First-principles data

formula, space group, method, theoretical band gap [eV]
KSbO₂, "C2/c, no. 15", HSE06, 2.91